DFT results

Task: estimate the SevenNet-0 (machine-learned potential) result for MgZn2O3 (Pmm2).
Answer: E_form -1.86 eV atom⁻¹

Q: What does PET-OMat-S (machine-learned potential) give for BaZrPb6 (P4/mmm)?
A: The E_form is -0.16 eV atom⁻¹.

Task: estimate the vdW-DF-cx result for AgCu (P3m1) (remark: doubtful: it includes the strain energy of another functional's geometry).
Answer: E_form 0.12 eV atom⁻¹

Task: estimate the SevenNet-l3i5 (machine-learned potential) result for skutterudite-type nickel triphosphide.
Answer: E_form -0.35 eV atom⁻¹
Measurements on it find a formation enthalpy of -39.318 kcal/mol, or -0.42625 eV/atom (298 K).

Task: estimate the PBE+D3(BJ) result for Sn2S3Se (P3m1).
Answer: E_form -0.48 eV atom⁻¹

Task: estimate the DFT-PBEsol result for NaBiZr2O6 (P4/mmm).
Answer: E_form -2.57 eV atom⁻¹

Task: estimate the SevenNet-l3i5 (machine-learned potential) result for PdCo3GeSi3 (Pm) (remark: doubtful: it relaxed to a cell whose proportions differ from the given one's by over 8%).
Answer: E_form -0.46 eV atom⁻¹

Q: What does DFT-PBE give for Ca2ZnF6 (Immm) (remark: doubtful: it includes the strain energy of another functional's geometry)?
A: The E_form is -3.30 eV atom⁻¹.

Q: What does SevenNet-l3i5 (machine-learned potential) give for YAlSi2O7 (C2)?
A: The E_form is -3.01 eV atom⁻¹.

Q: What does vdW-DF give for WSnSeTe3 (P3m1) (remark: doubtful: it includes the strain energy of another functional's geometry)?
A: The E_form is 0.16 eV atom⁻¹.

Q: What does DFT-PBEsol give for Fe4Co5Ni (Cmmm)?
A: The E_form is 0.03 eV atom⁻¹.

Q: What does PET-OMat-S (machine-learned potential) give for PdAl2Sn2 (P-3m1)?
A: The E_form is -0.19 eV atom⁻¹.